Within r2SCAN, the complex of H with a Ge dangling bond (three Ge neighbors) in the vicinity of the Ge(001)/HfO2 interface (depth 0.6 Å in the Ge, lower (001) face against HfO2, interface 2) (remark: one site in one model; a lower structure may be missing; not checked against measurements) is found to have a binding energy (positive if bound) relative to interstitial H 5.3 Å into the Ge (Fermi level at the VBM of Ge) of 1.87 eV, a binding energy (positive if bound) relative to interstitial H 5.3 Å into the Ge (Fermi level at mid-gap of Ge) of 1.87 eV and a binding energy (positive if bound) relative to interstitial H 5.3 Å into the Ge (Fermi level at the CBM of Ge) of 1.72 eV.